Calculated properties

SmIr3B (samarium iridium boride) in Pm-3m, No. 221, (001) plane strained biaxially by -1.5% | TM | magnetic moment: 1.00 μB per atom